First-principles data

[DFT-PBE] ordered Cd0.5Zn0.5S (space group R3m, no. 160), ε_biax = -3% in the (0001) plane, all other strains zero: average nearest-neighbor distance = 2.365 Å, shortest S nearest-neighbour distance = 2.310 Å, maximum first-shell S–neighbour separation r_max = 2.503 Å
[DFT-PBE] Ti3CN2 (space group P-3m1, no. 164), ε_biax = +1.5% in the (0001) plane, all other strains zero: average nearest-neighbor distance = 2.147 Å, shortest C nearest-neighbour distance = 2.152 Å, maximum first-shell C–neighbour separation r_max = 2.152 Å